DFT results

rhombohedral ZnFe3C (R-3m)
functional: r²SCAN
V/N: 11.3 Å³ per atom

rhombohedral ordered CdSe0.8S0.2 (R3m), (11-23) surface
functional: r²SCAN
surface energy σ: 0.47 J/m^2

cubic Hf3CaN4 (Pm-3m)
functional: r²SCAN
V/N: 12.0 Å³ per atom

tetragonal bismuth oxyselenide (I4/mmm)
functional: optB86b-vdW
D_calc: 9.41 g/cm3
signed distance to the hull of all other phases (positive above): -63 meV atom⁻¹

Mg8Be7GeTe16 (I-4)
functional: HSEsol
formation energy per atom: -0.66 eV/atom

A15 AuTa3 (Pm-3n)
functional: r²SCAN+rVV10
shear modulus μ: 86 GPa
Young's modulus E: 228 GPa

orthorhombic ReWHf (Imma), (011) surface
functional: r²SCAN
workfunction: 3.15 eV

orthorhombic CuNd2RbS4 (Cmcm), neutral Vac_S, S-rich
functional: r²SCAN+rVV10
energy of formation: 4.07 eV

trigonal barium tetragermanate (P321)
functional: HSE
calculated bandgap energy: 5.22 eV

monoclinic VNiO4 (C2/m), (001) surface
functional: the study of adsorption in HSE06+D4 (starting from r²SCAN's structures)
OH adsorption energy (HSE06+D4): 2.387 eV

orthorhombic Cd2PdY (Cmcm), (170) surface
functional: r²SCAN
surface energy σ: 1.13 J/m^2

triclinic MoW11O36 (P1)
functional: r²SCAN+rVV10
formation energy per atom: -2.31 eV/atom